Q: What does r²SCAN+SOC give for the BiYO2Te (100) surface in I4mm, No. 107 (slab thickness = 7.8 Å) (remark: doubtful: it includes the strain energy of another functional's geometry)?
A: The E_surf is 0.73 J/m^2.

Q: What does PET-OMAD-S (machine-learned potential) give for the (010) surface of AlMo in Cmmm (8.7 Å film)?
A: The E_surf is 2.06 J/m^2.

Task: estimate the PBEsol result for the ZrPtGe (110) surface in F-43m, No. 216 (slab thickness = 4.3 Å).
Answer: E_surf 1.96 J/m^2

Task: estimate the MACE-MPA-0 (machine-learned potential) result for the NiAs-type FeTe (11-20) surface (slab thickness = 6.0 Å).
Answer: E_surf 0.65 J/m^2

Task: estimate the WC result for the In2NP (11-20) surface in P3m1, No. 156 (slab thickness = 3.9 Å) (remark: doubtful: it includes the strain energy of another functional's geometry).
Answer: E_surf 0.50 J/m^2

Task: estimate the PBEsol result for the YNi2B2C (100) surface in I4/mmm, No. 139 (slab thickness = 5.3 Å).
Answer: E_surf 2.46 J/m^2

Task: estimate the PBE result for the CaGaGeH (11-20) surface in P3m1, No. 156 (slab thickness = 8.3 Å).
Answer: E_surf 0.71 J/m^2

Q: What does PBEsol give for the (11-20) surface of Ta2W2CN3 in P3m1 (5.8 Å film)?
A: The E_surf is 3.10 J/m^2.

Q: What does PBE+SOC give for the bct Sn (001) surface in I4/mmm, No. 139 (slab thickness = 10.5 Å) (remark: doubtful: it includes the strain energy of another functional's geometry)?
A: The E_surf is 0.45 J/m^2.
In the lab, Sn (I41/amd) shows a mean surface energy of 0.68 J/m² (solid at melting point).

Q: What does r2SCAN give for the (11-20) facet of niccolite (NiAs) (slab thickness = 7.3 Å)?
A: The E_surf is 1.04 J/m^2.

Task: estimate the PET-OMAD-S (machine-learned potential) result for the TiMoSi2 (010) surface in P2_1/m, No. 11 (slab thickness = 9.9 Å).
Answer: E_surf 2.22 J/m^2

Q: What does PBE give for the RuCuAl2 (110) surface in Cmme, No. 67 (slab thickness = 8.7 Å)?
A: The E_surf is 1.62 J/m^2.